Computed values

Formula  Symmetry  Functional  Result
rock-salt BiLu  -  r2SCAN+rVV10  1D u_rms(Lu) at 298 K 0.096 Å; 1D u_rms(Bi) at 298 K 0.088 Å
Co2S4Zn  #227  DFT (r2SCAN)  1D u_rms(Zn) at 298 K 0.082 Å; 1D u_rms(Co) at 298 K 0.061 Å; 1D u_rms(S) at 298 K 0.069 Å
rock-salt CNb  #225  DFT (r2SCAN)  1D u_rms(Nb) at 298 K 0.054 Å; 1D u_rms(C) at 298 K 0.057 Å
CoMn2O6Ti  #146  r2SCAN+U  1D u_rms(Co) at 298 K 0.071 Å; 1D u_rms(Mn) at 298 K 0.066 Å; 1D u_rms(Ti) at 298 K 0.064 Å; 1D u_rms(O) at 298 K 0.074 Å
β-La2WO6  P212121  DFT (r2SCAN)  1D u_rms(La) at 298 K 0.086 Å; 1D u_rms(W) at 298 K 0.066 Å; 1D u_rms(O) at 298 K 0.097 Å
Ag3LaSe3  #148  r2SCAN+rVV10  1D u_rms(Ag) at 298 K 0.152 Å; 1D u_rms(La) at 298 K 0.104 Å; 1D u_rms(Se) at 298 K 0.115 Å
MgN2O6  #205  DFT (r2SCAN)  1D u_rms(Mg) at 298 K 0.111 Å; 1D u_rms(N) at 298 K 0.110 Å; 1D u_rms(O) at 298 K 0.137 Å
Li2O5Si2  #60  DFT (r2SCAN)  1D u_rms(Li) at 298 K 0.107 Å; 1D u_rms(Si) at 298 K 0.069 Å; 1D u_rms(O) at 298 K 0.093 Å
F6Mg2Zn  #58  DFT (r2SCAN)  1D u_rms(Mg) at 298 K 0.084 Å; 1D u_rms(Zn) at 298 K 0.091 Å; 1D u_rms(F) at 298 K 0.097 Å
Nd4O4Se3  #38  DFT (r2SCAN)  1D u_rms(Nd) at 298 K 0.075 Å; 1D u_rms(O) at 298 K 0.083 Å; 1D u_rms(Se) at 298 K 0.102 Å
F9SbSn3  #57  DFT (r2SCAN)  1D u_rms(Sn) at 298 K 0.143 Å; 1D u_rms(Sb) at 298 K 0.133 Å; 1D u_rms(F) at 298 K 0.191 Å
K2Zn(SeO3)2  R-3m  DFT (r2SCAN)  1D u_rms(K) at 298 K 0.137 Å; 1D u_rms(Zn) at 298 K 0.097 Å; 1D u_rms(Se) at 298 K 0.089 Å; 1D u_rms(O) at 298 K 0.121 Å